First-principles data

Formula; Symmetry; Method; Real part of the dielectric constant at a wavelength of 633 nm; Imaginary dielectric function ε2(633 nm)
CoRh3Ga2; P4/mmm; r²SCAN; 7.2; 22
Zn₂Nb; P6₃/mmc; r²SCAN; -3.4; 20
InYb₂; Pnma; r²SCAN; -4.6; 19
PtIr₂Mg₃Y₃; P-62m; r²SCAN; -5.9; 20